Calculated properties

FeNi2GaN (P4/mmm, No. 123) by DFT (PBE) (remark: doubtful) → E_mix (ref. Fe3GaN and Ni3GaN, both Pm-3m) -35.61 meV atom⁻¹